According to r2SCAN, Ca incorporated on the Mg sublattice in MgGa2Te4 in I-4 (1 in 5) has a substitution energy of -0.91 eV. According to HSE06, IrRh2Al4 in Cmmm has a calculated energy band gap of 0.00 eV. According to r2SCAN+SOC, LaIn3Bi2 in C2/c (remark: doubtful: it includes the strain energy of another functional's geometry) has an enthalpy of formation of -0.36 eV atom⁻¹. According to r2SCAN, a (100) slab of AgCd2AlS4 in I-42m (5.7 Å film) has an EA of 4.51 eV. At the MS2 level, a neutral Hf vacancy in HfSiS in P4/nmm (24-atom cell, from the pure elements) (remark: doubtful: it includes the strain energy of another functional's geometry) shows a defect formation enthalpy ΔHf of 4.10 eV. According to BLYP, a (110) slab of TaRuCoZn in F-43m (8.5 Å film) has a work function φ of 3.99 eV. According to r2SCAN+D3(BJ)-ATM, a (010) slab of HfNbTi2C4 in Cm (4.7 Å film) has a density of states N(E) averaged over approximately EF ± 0.2 eV of 0.425 states/eV per atom. At the r2SCAN level, a 2D sheet of titanium(III) chloride in C2/c (1 layer) shows an ionization potential of 5.68 eV. According to rVV10, a 2D sheet of Tl2ReBr6 in C2/m (2 layers) (remark: not the ground state) has a magnetization M of 0.33 Bohr magnetons per atom. According to r2SCAN, a (110) slab of Y5RhAu4 in P4/mmm (5.0 Å film) has a surface energy γ of 1.05 J/m². According to LDA, Mo3Cr4 in I4/mmm has a calculated energy band gap of 0.00 eV. At the r2SCAN+rVV10 level, a sheet of Ge4Se3Te in P21/m (2 layers) shows a calculated lowest direct band-gap energy E_dir of 1.206 eV. At the r2SCAN level, a (10-10) slab of Zr3CoAl3Sn2 in P-62m (12.1 Å film) shows a surface energy γ of 1.13 J/m². At the HSE06 level, chalcopyrite AgAlSe2 in I-42d shows an enthalpy of formation of -0.78 eV atom⁻¹. At the r2SCAN level, neutral P on the Bi site in Y3PBi2 in P-3m1 (24-atom cell) shows an average displacement of first-nearest-neighbor atoms away from the defect site of -0.157 angstrom and a maximum change in position of a host atom of 0.165 angstrom. According to r2SCAN, Br substituting for S (site 2 of 4) in RbVP2S7 in C2 (1 in 28) has a substitution energy of 0.47 eV.